Calculations on Dy₂MnPtO₆ (space group P2₁/c, No. 14) with r²SCAN+U (remark: 4f levels left out) yield a theoretical band gap of 1.8 eV.

With DFT (r2SCAN), we obtain for Er₂SnC (space group P6₃/mmc, No. 194) a density of 8.96 g/cm³, an energy above competing phases of 15 meV/atom and a states at Fermi level of 0.31 per eV per atom.

Calculations on the (311) face of EuY₂O₄ (space group Fd-3m, No. 227) with DFT (r2SCAN) yield a surface energy of 1.2 J/m².

With the Boltzmann equation for a metal (on r²SCAN's electron-phonon coupling, with PBEsol's spin-orbit correction), we obtain for Ge₂Te₃ (space group P-3m1, No. 164) a mean free path of electrons at 300 K in r2SCAN, with any correction for spin-orbit coupling of 3.9 nm, a phonon-limited resistivity at 300 K in r2SCAN, with any correction for spin-orbit coupling of 50.63 μΩ cm, a resistivity at 300 K of a square wire 8 nm wide in r2SCAN, with any correction for spin-orbit coupling of 59.7 μΩ cm, a Drude lifetime of the electrons at 300 K in r2SCAN, with any correction for spin-orbit coupling of 5.3 fs, a ratio of the highest to the lowest resistivity by direction of 1.66 and a phonon-limited resistivity at 300 K along the best direction of 43.91 μΩ cm.

Calculations on Hf2Cr2C3 (space group C2/m) with DFT (r2SCAN) yield a net moment of 0.0 μB per atom.

With Boltzmann equation in r²SCAN+rVV10, we obtain for chalcopyrite cadmium tin arsenide (remark: without scattering by electrons) a ratio of the best direction's lattice thermal conductivity to the worst's at 300 K by the Boltzmann equation in r2SCAN of 1.01, a lattice thermal conductivity in its worst direction at 300 K by the Boltzmann equation in r2SCAN of 8.06 W/(m K) and a mean lattice thermal conductivity at 300 K by the Boltzmann equation in r2SCAN of 8.11 W/(m K). In experiments on it, the thermal conductivity is 4 W/(m K) (298 K).

Calculations on Bi₃GaS₆ (space group Cmc2₁, No. 36) with hybrid DFT (HSE06) yield a theoretical least direct gap of 2.17 eV.

Calculations on IrO2 (space group Pa-3) with DFT (r2SCAN) yield an energy of formation of -0.9 eV per atom. As measured, IrO2 (P42/mnm) has a formation enthalpy of -58 kcal/mol, or -0.838 eV/atom (298 K).

With HSE06, on the structure from r²SCAN, we obtain for Ca₃Al₂Si₃O₁₂ (space group Ia-3d, No. 230) an electronic permittivity in HSE06 of 2.98.

With r²SCAN+rVV10, we obtain for Ag₂TeSe₂ (space group C2/m, No. 12) a shear modulus of 10 GPa and a Young's modulus of 29 GPa.

With r²SCAN+rVV10, from the optical spectrum, we obtain for Sc₃Co₂Ge₃ (space group Cmcm, No. 63) a plasma energy of the free electrons of 1.89 eV.

With r²SCAN+U with independent particles and r²SCAN+U's gap, at long wavelengths, we obtain for SrCo₂(PO₄)₂ (space group P-3, No. 147) (gap: own, wavelength: 589, thickness: 500) a long-wave refractive index by independent particles of 1.658 and a long-wave birefringence by independent particles of 0.010.